Computed values

Crystal  Space group  System  Functional  Remark  Calculated band gap [eV]  measured
RhAl3  P63/mmc  (0001) surface, 15.5 Å film  HSE06 hybrid DFT  -  0.00  -
tetragonal TiTaMo<sub>2</sub>  P4mm, No. 99  (110) slab, 4.4 Å film  HISS  -  0.00  -
layered perovskite Sr2RuO4  I4/mmm  (001) surface, 19.0 Å film  DFT-LDA  -  0.00  -
ScGa2AlN4  Ama2  -  DFT-LDA  -  2.98  -
rhombohedral Au<sub>4</sub>In<sub>2</sub>Sb  R-3m, No. 166  (10-11) slab, 9.3 Å film  r2SCAN meta-GGA  -  0.00  -
monoclinic Zn<sub>2</sub>PbSnTe<sub>4</sub>  P2/m, No. 10  -  HSE06 hybrid DFT  -  0.00  -
orthorhombic ScAgSe<sub>2</sub>  P2<sub>1</sub>2<sub>1</sub>2<sub>1</sub>, No. 19  -  r2SCAN meta-GGA  -  1.08  -
triclinic Pb<sub>2</sub>Sn<sub>2</sub>S<sub>3</sub>Te  P-1, No. 2  (100) slab, 20.7 Å film  HSE06 hybrid DFT  doubtful: the cells may differ in a second way, such as a distortion that only some of them made, so their differences needn't come from the stated change  0.44  -
Cd5S3Te2  Imm2  -  HSE06 hybrid DFT  -  1.12  CdS0.6Te0.4 (alloy): optical gap 1.54 eV (film, direct allowed transition, Tauc plot)
Bi2SSeTe  C2/m  -  PBE0  -  1.09  -
tetragonal Rh<sub>5</sub>Pt<sub>3</sub>  P4/mmm, No. 123  (110) slab, 7.7 Å film  HSE06 hybrid DFT  -  0.00  -
monoclinic Al<sub>2</sub>Ge<sub>2</sub>O<sub>7</sub>  P2<sub>1</sub>/c, No. 14  (010) slab, 4.8 Å film  HSE06 hybrid DFT  -  4.89  -
monoclinic InAlGaP<sub>3</sub>  Cm, No. 8  -  DFT (PBEsol)  -  0.48  -
monoclinic Zr<sub>2</sub>Ti<sub>3</sub>Ge<sub>4</sub>  P2<sub>1</sub>/c, No. 14  (010) slab, 6.9 Å film  HSEsol  -  0.00  -
CsVCl6  C2/m  -  r2SCAN meta-GGA  -  0.99  -
Hf4Ru3Ir  I4/mmm  (100) surface, 11.4 Å film  HSE06 hybrid DFT  -  0.00  -